Te3S (P3121), temperature: 300, doping: 19
functional: scattering in proportion to the density of states in r2SCAN with spin-orbit coupling
Seebeck coefficient at 300 K and an electron concentration of 10¹⁹ cm⁻³ (scattering rate proportional to the DOS): -256 μV/K
Seebeck coefficient α at n_h = 10¹⁹ cm⁻³ and T = 300 K with relaxation time τ ∝ 1/DOS: 357 μV/K